crystal; space group; system; functional; remark; result
interstitial Ir in OH-containing a-SiO2 at one OH group per six Si; -; charge 0 e, most stable site in each amorphous cell, cell-averaged; r2SCAN; the glass is a bond-switching model; "Q_B(Ir) 0.56 e; net spin moment 1 μB"
an O vacancy holding one H in amorphous In-Ga oxide (In:Ga = 2:1); -; mean over 9 sites with 2 In + 1 Ga around the site; HSE06; "a learned potential made the glass; not checked against measurements; leaves out levels buried in the valence band; some of its traps are shallow in r2SCAN, and may ionise in a larger cell"; occupied Kohn-Sham defect level with respect to the conduction band edge, charge -1 -0.69 eV
cubic C; #227; point defect Ru_{C}, charge +1, spin 1/2, about D2d symmetry, nucleus: C with 4 C at 1.51 to 1.56 Å, 2.58 Å from the atom with the most spin, mean of 8 alike; r²SCAN on HSE06 geometries; not a gapped ground state in this method; net unpaired spin inside the atomic Voronoi polyhedron 0.005 electrons
reaction 3/2 [Cu(Me-amd)]2(g) + 3 [Al(CH3)2Cl]2(g) → Cu3Al(s) + 3 Al(Me-amd)Cl2(g) + 2 Al(CH3)3(g) + 6 CH3(g); -; Me-amd: N,N'-dimethylacetamidinate; r²SCAN+rVV10//rev-vdW-DF2; this method missed its lab check, putting depositions too far uphill; "electronic contribution to the reaction energy 6.69 eV; Gibbs free energy of reaction at 200 °C and 1 bar partial pressure of each gas 0.97 eV; Gibbs free energy of reaction at 300 °C and 1 bar partial pressure of each gas -0.09 eV; Gibbs free energy of reaction at 400 °C and 1 bar partial pressure of each gas -1.12 eV"
cubic CoSi2; #225; fluorite structure, (110)[001] shear, other stress components relaxed; r2SCAN; "the structure may change to another form before the highest stress; past the first instability in r2SCAN"; "strain perpendicular to the slip plane at a shear strain of 14.9% 3.0 %; strain perpendicular to the slip plane at a shear strain of 15.8% 3.2 %; strain perpendicular to the slip plane at a shear strain of 16.6% 3.4 %; strain perpendicular to the slip plane at a shear strain of 17.5% 3.6 %; strain perpendicular to the slip plane at a shear strain of 21% 3.9 %; strain perpendicular to the slip plane at a shear strain of 24.5% 4.4 %"
substitutional N on an O site with added H near the amorphous HfO2/amorphous In3GaZn2O8 interface; -; 6.4 Å deep in a-In3GaZn2O8, measured from interface 1; HSE06; "one site in one model; includes a wider rearrangement of the stack; its depth differs with its charge; the passivant doesn't stay bonded at the defect; not checked against measurements"; "hydrogen binding energy with respect to interstitial H 6.3 Å into amorphous In3GaZn2O8 (positive = bound), Fermi level at the valence-band maximum of amorphous In3GaZn2O8 -0.71 eV; binding energy of H relative to interstitial H at 6.3 Å into the amorphous In3GaZn2O8, positive for bound, E_F at the a-In3GaZn2O8 midgap -0.09 eV"
amorphous In-Zn mixed oxide with a molar In-to-Zn ratio of 1:5; -; "Zn atom (bonded to 4 O; 3.58 Å from the defect) at an O vacancy holding one H (charge -1; as H on metal; the missing O was bonded to 1 In and 3 Zn; nearest metals Zn at 1.6 Å, Zn at 1.9 Å, In at 2.1 Å, Zn at 2.5 Å and Zn at 3.1 Å)"; r2SCAN; "not checked against measurements; a learned potential made the glass; it may ionize in a larger cell; metals trap two of the electrons, and in HSE06 such forms are almost never as stable as charge +1; without the cell's charged background, about 0.2 eV higher per unit of positive charge; with the core hole its sign may differ"; "initial-state zinc 1s core-electron binding energy minus its mean value in the film without defects 0.20 eV; defect-induced initial-state shift in the Zn 1s binding energy of the same atom -0.09 eV"
Ge(110) surface with its remaining dangling bonds terminated by H; -; reaction GeH3Cl(g) → GeH3* + Cl* (dissociative adsorption) at two bonded surface atoms (bare Ge and bare Ge), in-plane supercell area 1.36 nm²; transition-state theory on RPBE//r²SCAN+rVV10; r2SCAN+rVV10 missed its lab check on barriers; "log10 of the reaction rate per free site in s⁻¹ from the gas at 1 Torr and 300 °C -4.6; log10 of the reaction rate per free site in s⁻¹ from the gas at 1 Torr and 400 °C -3.7; log10 of the reaction rate per free site in s⁻¹ from the gas at 1 Torr and 500 °C -3.0"
GeSe2 (amorphous); -; one triplet O2 molecule, in the limiting constriction of one cell, whose centre lies 2.47 Å from the nearest atom of the undistorted network, shortest contact 3.01 Å for O···Se; r²SCAN on r²SCAN+rVV10 geometries; "not checked against measurements; a learned potential made the glass; the search can miss sites where the gas takes an electron or reacts; the top is approximate, as no saddle converged"; "E_a for permeation (highest transition state on the easiest route through the glass vs. the free gas) 0.60 eV; overall diffusion barrier along the optimal minimum-energy path (MEP) through the glass, referenced to the lowest-energy site 0.68 eV"
Be-doped SiGe (F-43m, 3.7×10²⁰ cm⁻³, 1.56% of Si sites substituted); -; long-range-ordered alloy, regularly spaced neutral dopants, constrained to the pristine r2SCAN cell, no SO coupling; r2SCAN; not checked against measurements; "undoped-host L-valley offset E_L − E_c 0.421 eV; L-valley energy shift with respect to the CB edge due to doping -0.005 eV"
pristine platinum (111) substrate; -; "surface Pt atom (bonded to 9 Pt, and to C of the adsorbate; 0.1 Å above the adsorbate-free surface's top heavy atom; one of 5 alike) beside the adsorbed product of the step Co(C5H5)(CO)* → Co(C5H5)* + CO* (earlier: CoCp(CO)2 dissociates at its bond to CO), surface coverage 0.94 nm⁻²"; PBEsol ΔSCF on r²SCAN+rVV10 geometries; "its lab check passed, but had no case like this; the program warned about the relaxation's electronic state; the product may have lower forms"; "Pt 4f7/2 core-level binding energy relative to E_F (calibrated against one experimental peak) 71.15 eV; E_B(Pt 4f7/2) − E_B(substrate Pt 4f7/2) 0.09 eV"
single Bi adatom at a square-microfacet (A-type) step on the Al(111) surface; -; -; transition-state theory on PBEsol with r²SCAN+rVV10's prefactor; "the same calculation in r2SCAN+rVV10 missed its lab check on barriers; the prefactor is assumed, and may be tenfold off"; "rate constant k(25 °C) per path for descent of the step by the exchange mechanism 820000 s⁻¹; rate constant k(100 °C) per path for descent of the step by the exchange mechanism 1.5e+07 s⁻¹; rate constant k(250 °C) per path for descent of the step by the exchange mechanism 3.9e+08 s⁻¹; rate constant k(400 °C) per path for descent of the step by the exchange mechanism 2.4e+09 s⁻¹"
cubic Y2O3; #206; N_{O}-V_{Y} associate, charge -1, spin 1/2, on the Y site with 6 O at a mean 2.28 Å, about C1 symmetry, nucleus: Y with 6 O at 2.24 to 2.33 Å, 5.0 Å from the atom with the most spin; HSE06; "this charge is never the stable one; the isotropic part lacks core polarization"; "yttrium-89 principal hyperfine coupling closest to zero -1.69 MHz; ⁸⁹Y principal hyperfine coupling constant (intermediate in magnitude) -1.71 MHz; largest-magnitude principal component of A(⁸⁹Y) -2.32 MHz"
amorphous In-Ga mixed oxide with a molar In-to-Ga ratio of 1:2; -; "Ga atom (neighbours O at 1.79, 1.83 and 1.88 Å; H at 1.65 Å; nearest metal Ga at 2.96 Å; 1.65 Å from the defect) at an O vacancy holding two H (charge +2; as one H on metal and a hydroxyl; the missing O was bonded to 2 Ga; nearest metals Ga at 1.8 Å, Ga at 2.0 Å, Ga at 2.7 Å, In at 3.3 Å and In at 3.5 Å)"; HSE06 ΔSCF on r²SCAN geometries; "not checked against measurements; a learned potential made the glass; without the cell's charged background, about 0.2 eV higher per unit of positive charge"; Ga 2p BE shift vs. mean Ga BE of the defect-free film 0.58 eV
monoclinic HfO2; #14; Ca_{Hf}-N_{O} associate, charge 0, spin 1/2, on the O site with 3 Hf at a mean 2.08 Å, about C1 symmetry, nucleus: N with 1 O at 1.37 Å, 2 Hf at 2.28 to 2.40 Å and 1 Ca at 2.43 Å, part of the defect and with the most spin; HSE06; -; "¹⁴N isotropic hyperfine coupling constant 27.5 MHz; axial part b of the ¹⁴N hyperfine interaction (A∥ = a_iso + 2b) 36.8 MHz; ¹⁴N nuclear quadrupole coupling constant -6.56 MHz; η_EFG 0.57; net unpaired spin inside the atomic Voronoi polyhedron 0.717 electrons; spin-up minus spin-down s occupation in the atom's PAW sphere 0.019 electrons"
NH3-aided Si-O hydrolysis step of Si(OH)2-O within the SiO2-model ring Si(OH)2O(SiH2O)3, in water; -; 3 extra explicit H2O, [etchant] = 1 M, associative pathway; PBE0-D3(BJ)/SMD//B3LYP-D4; "this method missed its lab check; the change with temperature is unreliable"; log10 of the Eyring rate constant per bond (s⁻¹) at 80 °C and 1 M etchant 1.6
the reaction Ir(C2H4)2(acac)* → Ir(C2H4)2* + acac* on Ir(211) precovered with 2.2 Si per nm²; -; 1.82 nm² cell, acac: acetylacetonate; optB88-vdW//rev-vdW-DF2; "the same calculation in rev-vdW-DF2 missed its lab check on clean surfaces' barriers; an adsorbed state may be short-lived"; reaction barrier measured from the adsorbed reactant 0.58 eV
short-circuited NiAl/PbZr0.5Ti0.5O3/NiAl (001) heterostructure with Ni-terminated NiAl and with PbZr0.5Ti0.5O3 in the tetragonal P4mm phase; -; 17 cation planes thick, ending in PbO, ordered alloy, CsCl-type NiAl strained to fit the film, abrupt single-domain model, planes counted from the interface that the polarization points away from; r²SCAN+rVV10; not checked against measurements; "LDOS at E_F (cation plane 1) 0.054 per eV per cation; LDOS at E_F (cation plane 2) 0.020 per eV per cation; LDOS at E_F (cation plane 3) 0.00085 per eV per cation; LDOS at E_F (cation plane 4) 0.00052 per eV per cation; LDOS at E_F (cation plane 5) 4.4e-05 per eV per cation; LDOS at E_F (cation plane 6) 2.9e-05 per eV per cation"
WSe2; -; primary knock-on selenium atom, 2H, bonded to 3 W, 150-atom periodic cell, 0 K, lattice optimised with r2SCAN+rVV10, PKA direction about 3° off the backward extension of a bond, 98° from the closest bond, 133° off the c axis, path 2.3 Å from the Se atom lying 3.0 Å ahead, E_R = 10.9 eV (single run); r²SCAN molecular dynamics; -; "time of maximum E_pot 95.5 fs; recoil atom displacement at peak potential energy 2.98 Å; closest approach between any two selenium atoms in the cell 2.12 Å; shortest Se-W interatomic distance in the supercell during the trajectory 2.31 Å; closest approach between any two tungsten atoms in the cell 2.97 Å"
cubic Co; #225; Sn solute atom at the (111) surface, Sn dopant occupying a surface Co lattice site at the step foot, one dopant per 7.3 Å step length, non-reconstructed (332) vicinal slab, 11.3 Å terraces, close-packed B-step with a triangular microfacet; PBEsol; converged only to about 0.04 eV; work-function shift Δφ with respect to the clean surface 0.00 eV
entrance-channel complex of the gas-phase abstraction reaction Ta(N(CH3)2)5 + H -> Ta(CH3NCH2)(N(CH3)2)4 + H2; -; doublet state; PW6B95-D3(BJ)//ωB97X-D3(BJ); not checked against measurements; enthalpy at 298 K with respect to the infinitely separated reactants -56.3 kJ/mol
hexagonal BN; -; point defect N_{B}, at the measured lattice, charge +1, spin 1/2, about D3h symmetry, nucleus: B with 3 N at 1.45 Å, 3.63 Å from the atom with the most spin, mean of 6 alike; DD-PBE0 on HSE06 geometries; -; "a_iso(¹¹B) 0.02 MHz; ¹¹B anisotropic hyperfine constant b (A∥ = a + 2b) 0.41 MHz; ¹¹B quadrupolar coupling constant C_Q 3.73 MHz; net unpaired spin inside the atomic Voronoi polyhedron 0.001 electrons"
first transition state in the aqueous cleavage of the Si-O bond of Si(OSiH3)(CH3)2-OSiH3 (a cluster model of a low-k organosilicate) by HF with HCl; -; "3 further explicit waters, etchant at 1 mol/L, its parts already together, associative path; at this point: Si-F forms and 3 H transfers"; ωB97M-V/SMD//B3LYP-D4; -; "WBI of the Si–O bond to the leaving group 0.46; IAO charge on the central Si atom 1.68 e; IAO partial charge of the leaving oxygen atom -0.93 e; WBI of the forming Si–F bond 0.29"
diffusion of the pair of substitutional Sb and a vacancy on Si sites along the (112)[1-10] symmetric tilt grain boundary in C11b MoSi2; -; -; PBEsol; not checked against measurements; ΔE_seg (reference: same defect in bulk MoSi2, negative = segregation favored) -3.23 eV
product complex formed when Mo(N(CH3)2)4 is protonolyzed by N2H4 in the gas phase to Mo(N(CH3)2)3(NH2NH) and HN(CH3)2; -; singlet state; r²SCAN-D4//ωB97X-D3(BJ); not checked against measurements; enthalpy at 298 K with respect to the infinitely separated reactants -42.7 kJ/mol
In-Ga-Zn oxide (amorphous, 2:3:1 metal atomic ratio); -; "Ga atom (bonded to 4 O; to 5 O without the defect; 2.50 Å from the defect) at an O vacancy (charge +2; the missing O was bonded to 1 In and 2 Ga; nearest metals In at 1.9 Å, Ga at 2.5 Å, Ga at 2.6 Å, Ga at 3.0 Å and Ga at 3.3 Å)"; r2SCAN; "not checked against measurements; a learned potential made the glass; without the cell's charged background, about 0.2 eV higher per unit of positive charge; with the core hole its sign may differ"; "initial-state gallium 1s core-electron binding energy minus its mean value in the film without defects 0.18 eV; defect-induced initial-state shift in the Ga 1s binding energy of the same atom 0.07 eV"
bare Re(0001); -; ordered monolayer of the carboxylic acid C7H6O2 (R-COOH → RCOO* + ½ H2, R = phenyl), 5.08 molecules per nm², 2 per cell; rev-vdW-DF2; -; "average number of molecule–surface bonds 2 per molecule; avg. bond length, adsorbate O to substrate Re 2.13 Å"
clean InN(10-10) surface; -; "reaction SiH2Cl2(g) → SiH2Cl* + Cl* (dissociative adsorption; SiH2Cl goes to the N atom and Cl to the In atom) at two bonded surface atoms (bare In and bare N), in-plane supercell area 1.61 nm²"; RPBE//r²SCAN+rVV10; not checked against measurements; reaction energy ΔE, separated reactants → product -2.01 eV
2H-MoSe2; P63/mmc; Li on Mo's site; HSE06; -; "shortest Li–Se bond length, q = 0 2.54 Å; Li off-site displacement, q = 0 0.15 Å; shortest Li–Se bond length, q = -1 2.56 Å; Li off-site displacement, q = -1 0.07 Å; shortest Li–Se bond length, q = -2 2.56 Å; Li off-site displacement, q = -2 0.05 Å"
Mg at the (11-22)[1-100] symmetric tilt grain boundary of hcp Ru; -; one impurity atom per 0.95 nm²; PBEsol; only its sign in r2SCAN was checked against measurements; effect of solute on work of separation, per solute atom, Rice-Wang (positive = cohesion-enhancing, negative = embrittling), without solute rearrangement to other surface sites -1.65 eV
atomic Al adsorbed on Al/Rh-terminated RhAl(110) precovered with 5.9 Al(CH3) per nm²; -; slab cell with a surface area of 1.01 nm²; optB88-vdW//rev-vdW-DF2; the same calculation in rev-vdW-DF2 missed its lab check on clean surfaces; "formation energy with solid elemental Al as reference 0.41 eV; ΔΔE_ads vs. clean surface (positive = weaker binding) 1.06 eV"
(0001) face of alpha-quartz SiO2 bearing 9.7 geminal silanols per square nanometer; -; etch step (*O)2SiF2 + HCl(g) + NH3(g) → (*O)SiClF2 + *OH + NH3(g) (HCl breaking the Si-O back bond, with NH3 as the proton's relay), A_cell = 1.44 nm²; r²SCAN+rVV10; the saddle covers only a later part of the step; transition-state ZPVE relative to that of the separated reactants 0.22 eV